crystal, symmetry, method, remark, result
ordered ZnSe0.5S0.5, No. 156, r²SCAN, -, heat capacity per unit mass at 300 K 0.386 J/g·K
Al2CTe, No. 122, r2SCAN + spin-orbit coupling, "The undoped crystal's own electrons and holes change the coefficient by 10 μV/K or more up to 10¹⁸ per cm³ at 900 K, and the second set's often at heavier doping and lower temperature too. Those values hang on the gap, and on giving electrons and holes the same relaxation time. r2SCAN usually makes a gap too narrow. HSE06 gives these bands a gap of 1.26 eV", 600 K thermoelectric power (TEP) without doping -419 uV/K; 900 K thermoelectric power (TEP) without doping -272 uV/K